Q: What does LDA give for CN₆O [#62]?
A: The calculated lowest direct band-gap energy E_dir is 3.471 eV.

Task: estimate the r2SCAN result for Ga₂Al₂B₃As₇ [#160] (+3% biaxial (0001) strain at constant perpendicular cell length).
Answer: calculated lowest direct band-gap energy E_dir 0.245 eV